First-principles data

Formula	System	Functional	Remark	Result
(0001)-oriented α-Al2O3 with its surface hydroxylated to 15.3 bridging OH per nm²	Hf atom (bonded to 4 I, and to 3 O of the surface) of intact adsorbed HfI4, coverage 0.73 × 10¹⁴ cm⁻²	r2SCAN ΔSCF on r2SCAN+rVV10 geometries	its lab check passed, but had no case like this; its calibration, in a metal, may not carry over; less sure for a transition metal in a compound	binding energy E_b of the hafnium 4f7/2 level with respect to the vacuum level of the surface without adsorbates (calibrated to one measured line) 21.23 eV
clean monoclinic HfO2(-111) surface	surface Hf atom (bonded to 6 O, and to N of the adsorbate; 1.3 Å below the adsorbate-free surface's top heavy atom) beside reacted trisilylamine (split into SiH3 (on O) and H6NSi2 (on Hf)), coverage 0.76 × 10¹⁴ cm⁻²	HSE06 ΔSCF on r2SCAN+rVV10 geometries	its lab check passed, but had no case like this; its calibration, in a metal, may not carry over; other products may be lower; less sure for a transition metal in a compound	binding energy E_b of the hafnium 4f7/2 level with respect to the vacuum level of the surface without adsorbates (calibrated to one measured line) 21.29 eV
bare, unpassivated (100) TiN	Hf atom (bonded to 4 Br, and to N of the surface) of intact adsorbed HfBr4, coverage 0.86 × 10¹⁴ cm⁻²	RPBE ΔSCF on r2SCAN+rVV10 geometries	its lab check passed, but had no case like this; its calibration, in a metal, may not carry over; less sure for a transition metal in a compound	Fermi-referenced Hf 4f7/2 XPS binding energy calibrated to a single measured peak 15.75 eV
bare Rh(111)	Hf atom (bonded to 4 Cl, and to 3 Rh of the surface) of intact adsorbed HfCl4, coverage 1.01 per nm²	RPBE ΔSCF on r2SCAN+rVV10 geometries	its lab check passed, but had no case like this; its calibration, in a metal, may not carry over; less sure for a transition metal in a compound	Fermi-referenced Hf 4f7/2 XPS binding energy calibrated to a single measured peak 15.48 eV
hydroxylated hexagonal La2O3(0001) surface at a coverage of 10.0 OH nm⁻²	Hf atom (in C4H12HfN2; bonded to 2 N, and to 3 O of the surface) of the adsorbed product of the step O-H* + O-Hf(NMe2)3* → (O)2Hf(NMe2)2* + HNMe2 (earlier: Hf(NMe2)4 binds at O-H and loses NMe2 as HNMe2), coverage 0.83 × 10¹⁴ cm⁻²	HSE06 ΔSCF on r2SCAN+rVV10 geometries	its lab check passed, but had no case like this; one of several forms of this termination; the surface is metastable, as it has a lower form; its calibration, in a metal, may not carry over; the product may have lower forms; a little less sure, as it converged slowly; less sure for a transition metal in a compound	binding energy E_b of the hafnium 4f7/2 level with respect to the vacuum level of the surface without adsorbates (calibrated to one measured line) 18.46 eV
bare cubic TaN(100), distorted	Hf atom (bonded to 4 Cl, and to N of the surface) of intact adsorbed HfCl4, coverage 0.65 per nm²	r2SCAN ΔSCF on r2SCAN+rVV10 geometries	its lab check passed, but had no case like this; the thin slab distorts; the surface is metastable, as it has a lower form; the slab is probably too thin, so it may be 0.4 eV off; its calibration, in a metal, may not carry over; less sure for a transition metal in a compound	Fermi-referenced Hf 4f7/2 XPS binding energy calibrated to a single measured peak 15.65 eV
gaseous tetrakis(tert-butoxo)hafnium (Hf(OtBu)4)	Hf atom (bonded to 4 O), isolated gas-phase molecule	PBEsol ΔSCF on r2SCAN+rVV10 geometries	its lab check passed, but lacked some of these elements; its calibration, in a metal, may not carry over; less sure for a transition metal in a compound	Hf 4f7/2 CEBE (vs. vacuum, calibrated to one measured line) 20.77 eV
clean monoclinic ZrO2(-111) surface	Hf atom (bonded to 4 N, and to 2 O of the surface) of intact adsorbed Hf(NEtMe)4, coverage 0.75 × 10¹⁴ cm⁻²	r2SCAN ΔSCF on r2SCAN+rVV10 geometries	its lab check passed, but had no case like this; its calibration, in a metal, may not carry over; less sure for a transition metal in a compound	binding energy E_b of the hafnium 4f7/2 level with respect to the vacuum level of the surface without adsorbates (calibrated to one measured line) 20.49 eV
AlN(10-10) slab with each top Al terminated by a single NH2 and each top N by a single H	Hf atom (in C6H18HfN3; bonded to 3 N, and to 2 N of the surface) of the adsorbed product of the step N-H* + Hf(NMe2)4 → N-Hf(NMe2)3* + HNMe2, coverage 1.08 × 10¹⁴ cm⁻²	PBEsol ΔSCF on r2SCAN+rVV10 geometries	its lab check passed, but had no case like this; its calibration, in a metal, may not carry over; the product may have lower forms; less sure for a transition metal in a compound	binding energy E_b of the hafnium 4f7/2 level with respect to the vacuum level of the surface without adsorbates (calibrated to one measured line) 18.70 eV
β-Si3N4(0001) (6.0 NH2/nm², 6.0 NH/nm²)	Hf atom (bonded to 4 Cl, and to N of the surface) of intact adsorbed HfCl4, coverage 0.67 × 10¹⁴ cm⁻²	PBEsol ΔSCF on r2SCAN+rVV10 geometries	its lab check passed, but had no case like this; its calibration, in a metal, may not carry over; less sure, as electrons probably drifted into a level that the hole pulls down; less sure for a transition metal in a compound	binding energy E_b of the hafnium 4f7/2 level with respect to the vacuum level of the surface without adsorbates (calibrated to one measured line) 21.21 eV
pristine Mo(110)	Hf atom (bonded to 4 O, and to Mo of the surface) of intact adsorbed Hf(OMe)4, coverage 0.89 × 10¹⁴ cm⁻²	r2SCAN ΔSCF on r2SCAN+rVV10 geometries	its lab check passed, but had no case like this; its calibration, in a metal, may not carry over; less sure for a transition metal in a compound	Fermi-referenced Hf 4f7/2 XPS binding energy calibrated to a single measured peak 15.16 eV
low-cristobalite SiO2 (101) facet terminated by single silanols at 4.9/nm²	Hf atom (in Cl3Hf; bonded to 3 Cl, and to 2 O of the surface) of the adsorbed product of the step O-H* + HfCl4 → O-HfCl3* + HCl, coverage 0.61 × 10¹⁴ cm⁻²	HSE06 ΔSCF on r2SCAN+rVV10 geometries	its lab check passed, but had no case like this; its calibration, in a metal, may not carry over; the product may have lower forms; less sure for a transition metal in a compound	binding energy E_b of the hafnium 4f7/2 level with respect to the vacuum level of the surface without adsorbates (calibrated to one measured line) 23.28 eV
(2×1)-reconstructed Ge(100) surface with each dimer atom capped by one H	Hf atom (in C9H24HfN3; bonded to 3 N, and to Ge of the surface) of the adsorbed product of the step Ge-H* + Hf(NEtMe)4 → Ge-Hf(NEtMe)3* + HNEtMe, coverage 0.78 × 10¹⁴ cm⁻²	r2SCAN ΔSCF on r2SCAN+rVV10 geometries	its lab check passed, but had no case like this; its calibration, in a metal, may not carry over; the product may have lower forms; less sure for a transition metal in a compound	binding energy E_b of the hafnium 4f7/2 level with respect to the vacuum level of the surface without adsorbates (calibrated to one measured line) 19.98 eV
pristine Ir(111)	Hf atom (bonded to 4 N, and to 2 Ir of the surface) of intact adsorbed Hf(NMe2)4, coverage 0.98 × 10¹⁴ cm⁻²	PBEsol ΔSCF on r2SCAN+rVV10 geometries	its lab check passed, but had no case like this; its calibration, in a metal, may not carry over; less sure for a transition metal in a compound	Fermi-referenced Hf 4f7/2 XPS binding energy calibrated to a single measured peak 14.87 eV
4H-SiC(0001), with one OH on each top Si atom	Hf atom (bonded to 4 Br, and to 3 O of the surface) of intact adsorbed HfBr4, coverage 1.02 per nm²	PBEsol ΔSCF on r2SCAN+rVV10 geometries	its lab check passed, but had no case like this; an idealized termination; its calibration, in a metal, may not carry over; less sure for a transition metal in a compound	binding energy E_b of the hafnium 4f7/2 level with respect to the vacuum level of the surface without adsorbates (calibrated to one measured line) 21.39 eV
clean Si(100)-p(2×2) with buckled dimers	Hf atom (bonded to 4 I, and to 2 Si of the surface) of intact adsorbed HfI4, coverage 0.85 × 10¹⁴ cm⁻²	HSE06 ΔSCF on r2SCAN+rVV10 geometries	its lab check passed, but had no case like this; its calibration, in a metal, may not carry over; less sure, as electrons probably drifted into a level that the hole pulls down; less sure for a transition metal in a compound	binding energy E_b of the hafnium 4f7/2 level with respect to the vacuum level of the surface without adsorbates (calibrated to one measured line) 20.94 eV